First-principles data

Compound	Symmetry	System	Functional	Remark	Effective mass of electrons [m_e]
zinc orthosilicate-II	-	biaxially strained by -1.5% in the (001) plane	PBE	-	0.33
TaNbO5	Cm, monoclinic	-	r2SCAN	-	0.79
SnZrO3	Pm-3m, cubic	-	PBEsol	-	0.24
monoclinic zirconium oxide	P2_1/c, monoclinic	under +1.2% shear between [010] and [001]	PBEsol	doubtful: the differences between the cells may be largely numerical noise or rounding	1.60
cubic antiperovskite Na3OCl	-	biaxially strained by +1% in the (111) plane	PBEsol+D3(BJ)	-	0.35
delafossite ScCuO2	R-3m, rhombohedral	under 4.5 GPa pressure	r2SCAN	-	0.67
alpha-NaS	P-62m	-2% uniaxial strain along [1-100]	PBE	-	0.38
ScInN2	P3m1, trigonal	-	PBEsol	-	0.20
Ga4AlP5	I-4, tetragonal	-	PBE	doubtful	0.34
NaO3Cl	P2_1/m, monoclinic	-	PBE	-	2.51
RbLi3O2	P-3m1, trigonal	-	PBE	-	0.52
strontium nitride fluoride (Sr2NF)	R-3m, rhombohedral	-	PBE+D3(BJ)	-	0.33